| Compound | Space group | Method | Formation energy from the elements [eV atom⁻¹] |
|---|---|---|---|
| Ba3 Ca3 Sr8 | C2/m | r2SCAN meta-GGA | 0.05 |